DFT results

We ran r2SCAN+U, at the ground state's structure on Ba$_{2}$Sr$_{3}$Ca(BO$_{3}$)$_{4}$ (space group #10) and found that its predicted Ce³⁺ 5d level position below the host CBM is 0.58 eV.